Relaxed structures from a DFT study of the aqueous cleavage of the Ga-P bond of GaCl2(H2O)-PH2 (a cluster model of GaP) by HCl; 3 further explicit waters, its parts already together

They can include metastable forms and fragments. Learned potentials proposed many of the starting structures.

An intermediate (3 Cl, 1 Ga, 11 H, 4 O and 1 P atoms, singlet), relaxed in B3LYP-D4 in a continuum of water:
20
pbc="F F F"
O 0.714 -1.355 -1.255
Ga 0.389 0.621 -0.897
Cl -0.571 0.998 -2.961
Cl 2.583 1.154 -1.388
P -0.182 2.933 -0.153
Cl -1.261 -1.041 2.673
O 1.016 0.28 1.1
O -1.49 0.027 -0.188
O 0.028 -3.042 0.618
H 0.446 -2.006 -0.524
H 1.64 -1.547 -1.477
H 0.263 3.365 1.11
H 0.331 3.93 -1.001
H -1.549 3.261 -0.111
H 0.357 -0.149 1.71
H 1.821 -0.263 1.152
H -1.532 -0.355 0.732
H -1.941 -0.608 -0.77
H -0.426 -2.527 1.326
H -0.636 -3.676 0.302
